Relaxed structures from a DFT study of the reaction O-H* + Si2Cl6 → O-Si(SiCl3)Cl2* + HCl (first ligand exchange; SiCl3 = trichlorosilyl) on hydroxylated α-Al2O3(0001), with 5.1 terminal OH and 5.1 bridging OH per nm²

They can include metastable forms, forms that only their symmetry keeps from distorting, and reference structures, such as a clean host or a free molecule. Many lattices were held, and may come from another functional. Learned potentials proposed many of the starting structures, and made any amorphous part.

A slab (56 Al, 5 Cl, 27 H, 98 O and 2 Si atoms), relaxed in r2SCAN+rVV10 with the first 56 atoms held:
188
Lattice="12.5758 0 0 -6.2879 10.891 0 0 0 30" pbc="T T F"
H 12.078 0.426 6.001
H 7.579 1.984 6.002
H 3.086 3.545 6.004
H -1.402 5.098 6.001
H 6.686 6.653 6.001
H 2.189 8.203 6
H -2.3 9.76 6
O 7.993 1.37 6.608
O 3.509 2.935 6.608
O -0.982 4.489 6.608
O 7.103 6.042 6.608
O 2.608 7.594 6.608
O -1.886 9.149 6.608
O 6.199 10.703 6.608
H 1.772 1.181 8.071
H 9.855 2.739 8.071
H 5.36 4.297 8.069
H 0.868 5.855 8.068
H -3.622 7.409 8.068
H 4.464 8.963 8.068
H -0.028 10.52 8.068
Al 7.934 1.521 8.303
Al 3.443 3.078 8.302
Al -1.048 4.634 8.303
Al 7.036 6.189 8.303
Al 2.545 7.744 8.302
Al -1.947 9.3 8.302
Al 6.138 10.856 8.303
O 1.209 1.086 8.858
O 9.294 2.642 8.858
O 4.803 4.198 8.859
O 0.311 5.755 8.858
O -4.18 7.31 8.858
O 3.904 8.866 8.857
O -0.588 10.422 8.856
O 10.981 0.625 9.012
O 3.784 1.529 9.038
O 6.489 2.181 9.012
O -0.707 3.085 9.038
O 1.997 3.737 9.012
O 7.378 4.64 9.038
O -2.493 5.293 9.012
O 2.887 6.196 9.038
O 5.591 6.848 9.012
O -1.605 7.752 9.038
O 1.1 8.405 9.012
O 6.479 9.307 9.038
O -3.392 9.96 9.012
O 1.988 10.864 9.038
Al 5.336 1.127 9.858
Al 0.844 2.683 9.858
Al 8.929 4.239 9.858
Al 4.438 5.794 9.858
Al -0.054 7.351 9.858
Al -4.545 8.906 9.858
Al 3.54 10.462 9.858
Al 2.73 0.521 10.2
Al 10.816 2.077 10.202
Al 6.324 3.632 10.199
Al 1.833 5.188 10.2
Al -2.658 6.744 10.201
Al 5.426 8.3 10.201
Al 0.936 9.855 10.199
O 4.304 0.08 11.093
O 6.744 0.548 11.122
O 9.607 0.965 11.139
O -0.188 1.638 11.097
O 2.251 2.103 11.124
O 5.116 2.519 11.137
O 7.899 3.193 11.096
O 10.338 3.663 11.13
O 0.624 4.075 11.14
O 3.409 4.746 11.093
O 5.849 5.215 11.127
O 8.711 5.63 11.144
O -1.086 6.303 11.098
O 1.353 6.771 11.124
O 4.22 7.187 11.137
O 7 7.858 11.097
O -3.139 8.327 11.125
O -0.274 8.742 11.137
O 2.51 9.415 11.094
O 4.948 9.885 11.126
O -4.766 10.298 11.139
Al 8.066 1.561 11.948
Al 2.68 7.781 11.95
Al -1.813 9.34 11.948
Al 12.56 0.005 11.954
Al 3.576 3.115 11.95
Al -0.911 4.674 11.96
Al 7.17 6.228 11.955
Al 5.403 1.03 12.454
Al 0.91 2.587 12.458
Al 8.999 4.144 12.457
Al 4.509 5.697 12.456
Al 0.015 7.256 12.457
Al -4.479 8.811 12.456
Al 3.608 10.365 12.456
O 8.356 0.068 13.268
O 11.219 0.489 13.285
O 1.081 0.955 13.314
O 3.863 1.626 13.267
O 6.729 2.041 13.276
O 9.171 2.514 13.318
O -0.629 3.187 13.278
O 2.238 3.598 13.278
O 4.68 4.066 13.314
O 7.463 4.739 13.282
O -2.255 5.16 13.303
O 0.183 5.624 13.315
O 2.971 6.295 13.26
O 5.834 6.709 13.285
O 8.269 7.178 13.32
O -1.531 7.849 13.265
O 1.342 8.268 13.278
O 3.782 8.734 13.311
O 6.558 9.406 13.271
O -3.155 9.822 13.281
O -0.714 10.291 13.305
Al 2.654 0.514 14.214
Al 10.744 2.07 14.218
Al 6.247 3.621 14.215
Al 1.763 5.179 14.206
Al -2.734 6.747 14.215
Al 5.352 8.296 14.214
Al 0.857 9.846 14.216
Al 8.135 1.454 14.536
Al 3.644 3.017 14.545
Al 2.755 7.689 14.542
Al -1.751 9.248 14.537
Al -0.84 4.589 14.562
Al 7.234 6.136 14.553
Al 6.336 10.802 14.55
O -0.206 8.84 15.346
O 6.981 0.41 15.393
O 9.684 1.059 15.371
O 2.489 1.965 15.395
O 5.193 2.608 15.373
O -1.995 3.532 15.417
O 0.709 4.166 15.369
O 6.088 5.078 15.411
O 8.794 5.731 15.395
O 1.603 6.624 15.374
O 4.304 7.278 15.367
O -2.9 8.191 15.398
O 5.181 9.747 15.399
O -4.689 10.393 15.37
O 7.749 3.047 15.528
O 3.278 4.609 15.542
O -2.118 10.837 15.548
O -0.317 1.505 15.563
O -1.177 6.188 15.607
O 6.875 7.728 15.562
O 2.376 9.267 15.568
Al 5.534 1.058 16.108
Al 1.049 2.623 16.116
Al 9.101 4.153 16.06
Al 4.63 5.731 16.111
Al 0.194 7.326 16.107
Al -4.343 8.853 16.116
Al 3.731 10.4 16.116
H 7.215 2.933 16.335
H 2.726 4.51 16.339
H 6.308 7.633 16.348
H -2.664 10.731 16.347
H 11.703 1.399 16.357
H -1.76 6.11 16.383
H 1.858 9.115 16.385
O 5.458 1.175 17.805
O 1.001 2.793 17.806
O 8.899 4.053 17.763
O 4.499 5.875 17.798
O 0.427 7.71 17.754
O -4.392 9.017 17.808
O 3.677 10.552 17.808
H 5.914 0.573 18.395
H 1.388 2.18 18.431
H 4.86 5.263 18.442
H 0.874 7.127 18.369
H -4.001 8.399 18.427
H 4.075 9.94 18.425
Cl -2.082 6.255 18.966
Si 9.39 4.517 19.199
Cl 6.058 3.674 20.014
Cl 10.563 3.13 20.105
Cl 6.879 6.882 20.126
Si 7.537 4.993 20.529
Cl 7.925 4.828 22.516

A slab (56 Al, 5 Cl, 27 H, 98 O and 2 Si atoms), relaxed in r2SCAN+rVV10 with the first 56 atoms held:
188
Lattice="12.5758 0 0 -6.2879 10.891 0 0 0 30" pbc="T T F"
H 12.078 0.426 6.001
H 7.579 1.984 6.002
H 3.086 3.545 6.004
H -1.402 5.098 6.001
H 6.686 6.653 6.001
H 2.189 8.203 6
H -2.3 9.76 6
O 7.993 1.37 6.608
O 3.509 2.935 6.608
O -0.982 4.489 6.608
O 7.103 6.042 6.608
O 2.608 7.594 6.608
O -1.886 9.149 6.608
O 6.199 10.703 6.608
H 1.772 1.181 8.071
H 9.855 2.739 8.071
H 5.36 4.297 8.069
H 0.868 5.855 8.068
H -3.622 7.409 8.068
H 4.464 8.963 8.068
H -0.028 10.52 8.068
Al 7.934 1.521 8.303
Al 3.443 3.078 8.302
Al -1.048 4.634 8.303
Al 7.036 6.189 8.303
Al 2.545 7.744 8.302
Al -1.947 9.3 8.302
Al 6.138 10.856 8.303
O 1.209 1.086 8.858
O 9.294 2.642 8.858
O 4.803 4.198 8.859
O 0.311 5.755 8.858
O -4.18 7.31 8.858
O 3.904 8.866 8.857
O -0.588 10.422 8.856
O 10.981 0.625 9.012
O 3.784 1.529 9.038
O 6.489 2.181 9.012
O -0.707 3.085 9.038
O 1.997 3.737 9.012
O 7.378 4.64 9.038
O -2.493 5.293 9.012
O 2.887 6.196 9.038
O 5.591 6.848 9.012
O -1.605 7.752 9.038
O 1.1 8.405 9.012
O 6.479 9.307 9.038
O -3.392 9.96 9.012
O 1.988 10.864 9.038
Al 5.336 1.127 9.858
Al 0.844 2.683 9.858
Al 8.929 4.239 9.858
Al 4.438 5.794 9.858
Al -0.054 7.351 9.858
Al -4.545 8.906 9.858
Al 3.54 10.462 9.858
Al 2.732 0.52 10.201
Al 10.816 2.077 10.2
Al 6.324 3.632 10.2
Al 1.833 5.188 10.2
Al -2.658 6.745 10.201
Al 5.426 8.3 10.201
Al 0.936 9.855 10.199
O 4.305 0.079 11.095
O 6.744 0.548 11.123
O 9.608 0.965 11.138
O -0.188 1.637 11.097
O 2.251 2.104 11.124
O 5.116 2.52 11.137
O 7.898 3.193 11.096
O 10.337 3.661 11.126
O 0.623 4.075 11.14
O 3.407 4.748 11.094
O 5.848 5.216 11.127
O 8.709 5.632 11.14
O -1.085 6.303 11.097
O 1.354 6.771 11.124
O 4.219 7.186 11.139
O 7 7.86 11.097
O -3.137 8.328 11.127
O -0.273 8.743 11.137
O 2.509 9.415 11.094
O 4.948 9.884 11.125
O -4.765 10.298 11.14
Al 8.068 1.56 11.948
Al 3.576 3.116 11.948
Al 12.559 0.006 11.954
Al -0.914 4.673 11.955
Al 7.17 6.229 11.956
Al 2.679 7.783 11.953
Al -1.81 9.339 11.954
Al 5.405 1.03 12.455
Al 0.911 2.588 12.456
Al 8.997 4.144 12.454
Al 4.506 5.701 12.456
Al 0.017 7.254 12.457
Al -4.477 8.813 12.459
Al 3.609 10.364 12.456
O 8.358 0.071 13.267
O 11.219 0.488 13.283
O 1.081 0.955 13.312
O 3.864 1.626 13.266
O 6.731 2.044 13.278
O 9.17 2.515 13.318
O -0.63 3.185 13.276
O 2.235 3.598 13.28
O 4.678 4.068 13.308
O 7.463 4.741 13.278
O -2.257 5.155 13.288
O 0.186 5.621 13.316
O 2.966 6.294 13.27
O 5.833 6.712 13.288
O 8.271 7.179 13.319
O -1.524 7.854 13.266
O 1.341 8.265 13.28
O 3.78 8.733 13.312
O 6.558 9.407 13.273
O -3.15 9.826 13.287
O -0.711 10.292 13.315
Al 2.653 0.517 14.21
Al 10.743 2.07 14.216
Al 6.247 3.628 14.207
Al 1.761 5.18 14.221
Al -2.728 6.744 14.208
Al 5.349 8.298 14.217
Al 0.864 9.845 14.216
Al 8.136 1.459 14.538
Al 3.645 3.02 14.539
Al 2.75 7.686 14.548
Al -0.845 4.579 14.552
Al 7.236 6.142 14.554
Al -1.74 9.25 14.551
Al 6.338 10.799 14.55
O 6.985 0.409 15.392
O 9.686 1.066 15.373
O 2.496 1.965 15.391
O 5.194 2.614 15.358
O -2.003 3.532 15.416
O 0.701 4.168 15.381
O 6.09 5.079 15.404
O 8.792 5.731 15.388
O 1.595 6.636 15.402
O 4.303 7.278 15.371
O -2.896 8.19 15.393
O -0.191 8.836 15.366
O 5.179 9.752 15.403
O -4.684 10.396 15.369
O -0.315 1.509 15.549
O 3.272 4.614 15.532
O -1.211 6.18 15.539
O 2.382 9.278 15.543
O 7.757 3.047 15.553
O 6.877 7.735 15.573
O -2.099 10.837 15.584
Al 5.548 1.077 16.113
Al 1.054 2.618 16.11
Al 9.104 4.165 16.078
Al 4.634 5.727 16.11
Al 0.15 7.295 16.113
Al -4.332 8.856 16.118
Al 3.73 10.405 16.116
H 11.717 1.399 16.348
H 7.189 2.93 16.337
H 2.75 4.506 16.347
H -1.778 6.111 16.325
H 6.296 7.656 16.35
H 1.856 9.164 16.355
H -2.67 10.724 16.365
O 5.603 1.333 17.796
O 1.01 2.715 17.807
O 8.993 4.175 17.789
O 4.489 5.79 17.798
O 0.024 7.445 17.798
O -4.322 9.046 17.806
O 3.657 10.391 17.81
H 9.601 0.209 18.354
H 6.009 0.742 18.43
H 1.442 2.087 18.388
H 4.969 5.23 18.409
H 0.386 6.838 18.444
H -3.912 8.443 18.428
Si 8.775 4.027 19.352
Cl 8.865 2.052 19.921
Cl -0.356 4.687 19.892
Cl 6.944 4.743 19.932
Cl -2.481 7.216 20.261
Si -2.206 5.212 20.563
Cl -2.353 4.825 22.551
